First-principles data

Within r2SCAN's bands fitted to HSE06's (with spin-orbit coupling), tetradymite (Bi2Te2S) (R-3m) (temperature: 600, bands: hse06, doping: 20) is found to have a band gap Eg used in the calculation (HSE06 including spin–orbit interaction, overlap counted as negative) of 0.11 eV.

Ba3W2O9 (R-3c) (temperature: 900, bands: hse06, doping: 19) was studied in r2SCAN's bands fitted to HSE06's (with spin-orbit coupling), where its band gap Eg used in the calculation (HSE06 including spin–orbit interaction, overlap counted as negative) equals 4.98 eV.

Within r2SCAN's bands fitted to HSE06's (with spin-orbit coupling), BiSb3Te6 (R3m) (temperature: 600, bands: hse06, doping: 19) is found to have a band gap Eg used in the calculation (HSE06 including spin–orbit interaction, overlap counted as negative) of 0.07 eV.

Within r2SCAN's bands fitted to HSE06's (with spin-orbit coupling), Ba4PdO6 (R-3c) (temperature: 900, bands: hse06, doping: 19) is found to have a band gap Eg used in the calculation (HSE06 including spin–orbit interaction, overlap counted as negative) of 2.89 eV.

PbGeO3 (R-3) (temperature: 900, bands: hse06, doping: 21) was studied in r2SCAN's bands fitted to HSE06's (with spin-orbit coupling), where its band gap Eg used in the calculation (HSE06 including spin–orbit interaction, overlap counted as negative) equals 3.67 eV.

HgAs2 (P63/mmc) (temperature: 600, bands: hse06, doping: 21) was studied in r2SCAN's bands fitted to HSE06's (with spin-orbit coupling), where its band gap Eg used in the calculation (HSE06 including spin–orbit interaction, overlap counted as negative) equals 0.81 eV.

HgP2 (P63/mmc) was studied in r2SCAN's bands fitted to HSE06's (with spin-orbit coupling), where its band gap Eg used in the calculation (HSE06 including spin–orbit interaction, overlap counted as negative) equals 0.35 eV.

Zn2PN3 (Cmc21) (temperature: 600, bands: hse06, doping: 19) was studied in r2SCAN's bands fitted to HSE06's (with spin-orbit coupling), where its band gap Eg used in the calculation (HSE06 including spin–orbit interaction, overlap counted as negative) equals 4.17 eV.

Within r2SCAN's bands fitted to HSE06's (with spin-orbit coupling), Cs2TiCl6 (Fm-3m) is found to have a band gap Eg used in the calculation (HSE06 including spin–orbit interaction, overlap counted as negative) of 3.55 eV.

Ag2InGaSe4 (I-4) (temperature: 900, bands: hse06, doping: 19) was studied in r2SCAN's bands fitted to HSE06's (with spin-orbit coupling), where its band gap Eg used in the calculation (HSE06 including spin–orbit interaction, overlap counted as negative) equals 1.12 eV.

Within r2SCAN's bands fitted to HSE06's (with spin-orbit coupling), In3AlP4 (P-43m) (temperature: 900, bands: hse06, doping: 19) is found to have a band gap Eg used in the calculation (HSE06 including spin–orbit interaction, overlap counted as negative) of 2.04 eV.

FeSi-type RuSi (P213) was studied in r2SCAN's bands fitted to HSE06's (with spin-orbit coupling), where its band gap Eg used in the calculation (HSE06 including spin–orbit interaction, overlap counted as negative) equals 0.64 eV.